Computed values

Task: estimate the PBEsol result for K2CdGeCl6 [R3].
Answer: enthalpy of formation -1.41 eV per atom

Task: estimate the LDA result for Hf4Al2CB [P-3m1] (remark: doubtful: it includes the strain energy of another functional's geometry).
Answer: enthalpy of formation -0.55 eV per atom

Task: estimate the WC result for tetragonal Mn4HgSeTe4 [I-4] (remark: not the ground state; doubtful: it includes the strain energy of another functional's geometry).
Answer: enthalpy of formation 0.01 eV per atom

Q: What does PBEsol give for orthorhombic Li3HF2 [Immm]?
A: The enthalpy of formation is -2.12 eV per atom.

Task: estimate the r²SCAN result for tetragonal RhZn2Al [I-4m2].
Answer: enthalpy of formation -0.50 eV per atom

Task: estimate the RPA@r2SCAN result for orthorhombic NbSi2C3 [Imm2].
Answer: enthalpy of formation 0.10 eV per atom

Q: What does rev-vdW-DF2 give for orthorhombic TaIr [Pnma]?
A: The enthalpy of formation is -0.58 eV per atom.

Task: estimate the r²SCAN result for Ag3CuS2 [R-3m].
Answer: enthalpy of formation -0.11 eV per atom

Task: estimate the PET-OMAD-S (machine-learned potential) result for tetragonal LiCu2VSe4 [P-42m].
Answer: enthalpy of formation -0.62 eV per atom

Task: estimate the LDA result for orthorhombic InGaAl2Sb4 [Amm2].
Answer: enthalpy of formation -0.11 eV per atom

Q: What does r²SCAN give for cubic KAg2Sb [Fm-3m]?
A: The enthalpy of formation is -0.03 eV per atom.

Q: What does r²SCAN give for cubic CoPSe [P213]?
A: The enthalpy of formation is -0.45 eV per atom.

Task: estimate the r²SCAN result for tetragonal NiAu2In [P4/mmm].
Answer: enthalpy of formation 0.00 eV per atom

Task: estimate the PET-OMat-S (machine-learned potential) result for tetragonal NiAu [P4/nmm].
Answer: enthalpy of formation 0.07 eV per atom

Q: What does optB86b-vdW give for tetragonal Pd2AuZn3 [P4/mmm]?
A: The enthalpy of formation is -0.43 eV per atom.

Q: What does PBEsol give for orthorhombic Fe3CoB2 [Fmm2]?
A: The enthalpy of formation is -0.37 eV per atom.

Q: What does HSE06 give for monoclinic PtPdIn [C2/m]?
A: The enthalpy of formation is -0.65 eV per atom.

Task: estimate the LDA result for hexagonal Ti3ZnC [P63/mmc].
Answer: enthalpy of formation -0.45 eV per atom

Task: estimate the LDA result for SnTi2Te6 [C2/m] (remark: doubtful: it includes the strain energy of another functional's geometry).
Answer: enthalpy of formation -0.46 eV per atom

Task: estimate the LDA+SOC result for FrAu3S2 [P-3m1].
Answer: enthalpy of formation -0.43 eV per atom

Task: estimate the r²SCAN result for Ba3Sc2ZrS9 [P-3m1].
Answer: enthalpy of formation -2.04 eV per atom

Q: What does SG4 give for trigonal Cu2HfAs2 [P-3m1]?
A: The enthalpy of formation is -0.43 eV per atom.

Task: estimate the HSE06 result for orthorhombic MgSiPAs [I212121].
Answer: enthalpy of formation -0.45 eV per atom

Task: estimate the r2SCAN+rVV10 result for monoclinic CsRbCaThSe4 [P2/m].
Answer: enthalpy of formation -1.95 eV per atom